Calculated properties

At the SOGGA level, YHfPt2 in P4/mmm, tetragonal shows an elastic constant C33 of 202.5 GPa, an elastic constant C44 of 37.61 GPa, a Poisson's ratio (Hill average) of 0.375, a longitudinal speed of sound in a polycrystal of 3.737 km/s, a transverse speed of sound in a polycrystal of 1.673 km/s and an elastic Debye temperature of 210.0 K.
At the r2SCAN meta-GGA level, Y2Co4Si3P in P4mm, tetragonal (+1% axial strain in the [110] direction) shows a density of states within about 0.2 eV of the Fermi level of 0.470 states/eV per atom, a spin polarisation near the Fermi level of 33.13 %, a largest spin moment on one atom of 0.677 μB, an energy relative to the unstrained cell of 1.057 meV/atom and a uniaxial stress, positive in tension of 2.143 GPa.